First-principles data

formula & system & method & remark & bonded Ta–H distance [angstrom] & d_min(Ta–Ta) [angstrom] & maximum Ta–Ta bond length [angstrom] & bond length between surface Ta and adsorbate C [angstrom] & bond length between surface Ta and adsorbate Si [angstrom] \\
\hline
bare Ta(110) & surface Ta atom (bonded to H and 10 Ta, and to C and Si of the adsorbate; 0.2 Å above the adsorbate-free surface's top heavy atom; one of 2 alike) beside reacted SiMe3Cl (split into C3H9Si (on Ta) and Cl (on Ta)), coverage 0.81 per nm² & r2SCAN+rVV10 & other products may be lower & 2.17 & 2.79 & 3.37 & 2.66 & 2.79 \\